[PBE+D3] SnSSe (space group P63mc): lowest optical phonon frequency at Γ (imaginary shown as negative) = 23.15 cm⁻¹
[PBEsol] GaS2Tl, free-standing 2D crystal, with the lattice vectors of TlGaSe2: lowest optical phonon frequency at Γ (imaginary shown as negative) = 45.57 cm⁻¹
[PBEsol] GeO4Si (space group Cmmm), under biaxial strain of +1.6% in the (001) plane: lowest optical phonon frequency at Γ (imaginary shown as negative) = 186.8 cm⁻¹, relative permittivity ε_r (electronic contribution, averaged over directions) = 3.926
[PBEsol] CeRu2Si2 (space group I4/mmm): lowest optical phonon frequency at Γ (imaginary shown as negative) = 118.0 cm⁻¹
[PBE] Al2Pd (space group Fm-3m): lowest optical phonon frequency at Γ (imaginary shown as negative) = 232.4 cm⁻¹
[PBE] CdMg2O4Zn (space group P4/mmm): lowest optical phonon frequency at Γ (imaginary shown as negative) = 104.5 cm⁻¹
[optB88-vdW] 1T-PtSe2 (remark: doubtful: it relaxed to a cell whose proportions differ from the given one's by over 8%): lowest optical phonon frequency at Γ (imaginary shown as negative) = 161.6 cm⁻¹
[EAM (force field)] L10 AuAg (space group P4/mmm), +3% uniaxial strain along [100]: lowest optical phonon frequency at Γ (imaginary shown as negative) = 101.0 cm⁻¹
[PBE] KO3Ta (space group Pm-3m), uniaxially strained by -4.5% along [111], zero transverse strain (remark: doubtful): lowest optical phonon frequency at Γ (imaginary shown as negative) = 104.1 cm⁻¹
[r²SCAN+rVV10] ClIIn2 (space group Amm2): lowest optical phonon frequency at Γ (imaginary shown as negative) = -33.08 cm⁻¹
[PET-OMAD-S (machine-learned potential)] SnGe3 (space group P-4m2), +2% biaxial strain in the (100) plane: lowest optical phonon frequency at Γ (imaginary shown as negative) = 56.96 cm⁻¹
[LDA] HgZn (space group P4/mmm): lowest optical phonon frequency at Γ (imaginary shown as negative) = 64.93 cm⁻¹
[PET-OMat-S (machine-learned potential)] La2MnO6Sn (space group C2/m): lowest optical phonon frequency at Γ (imaginary shown as negative) = 38.27 cm⁻¹
[PBEsol] 2H-Si, under uniaxial strain of +1% in the [1-100] direction: lowest optical phonon frequency at Γ (imaginary shown as negative) = 93.89 cm⁻¹
[PBE] Hg3S2Te (space group I-4m2): lowest optical phonon frequency at Γ (imaginary shown as negative) = 16.20 cm⁻¹
[PET-OMat-S (machine-learned potential)] AgAuCl6CsK (space group P42/mmc): lowest optical phonon frequency at Γ (imaginary shown as negative) = -170.9 cm⁻¹
[PBEsol] CsCuNa2S2 (space group P4mm): lowest optical phonon frequency at Γ (imaginary shown as negative) = -65.02 cm⁻¹
[PBEsol] GePd4Si (space group P-6m2): lowest optical phonon frequency at Γ (imaginary shown as negative) = -98.05 cm⁻¹
[PBE] skutterudite RhSb3: lowest optical phonon frequency at Γ (imaginary shown as negative) = 75.01 cm⁻¹
[PET-MAD-S 1.6 (machine-learned potential)] ScIn3N4 (space group Pm-3m), +2.4% uniaxial strain along [111]: lowest optical phonon frequency at Γ (imaginary shown as negative) = 125.7 cm⁻¹
[PBEsol] BiO4Sb (space group Cmmm), (001) plane strained biaxially by +1.6%, remaining dimensions unchanged: lowest optical phonon frequency at Γ (imaginary shown as negative) = 89.61 cm⁻¹, relative permittivity ε_r (electronic contribution, averaged over directions) = 6.571, directionally averaged long-wavelength refractive index = 2.563
[optB88-vdW] GaN (space group P-6m2): lowest optical phonon frequency at Γ (imaginary shown as negative) = -82.09 cm⁻¹
[PBEsol] Al7As8Ga (space group P-4m2), under biaxial strain of +1% in the (001) plane: lowest optical phonon frequency at Γ (imaginary shown as negative) = 78.37 cm⁻¹
[r2SCAN] LiPtIn2 (space group Fm-3m): lowest optical phonon frequency at Γ (imaginary shown as negative) = 110.2 cm⁻¹